monoclinic zirconium(IV) oxide, pair made of Si incorporated on the Zr sublattice and Ti incorporated on the Zr sublattice, charge -1, spin 1/2, about C1 symmetry, nucleus: Zr with 7 O at 2.07 to 2.25 Å, 3.37 Å from the atom with the most spin
functional: DD-PBE0 on HSE06 geometries
remark: hardly checked against measurements for such a metal; the isotropic part is numerically unsure by about 3 MHz; the isotropic part lacks core polarization
a_iso(⁹¹Zr): -3.17 MHz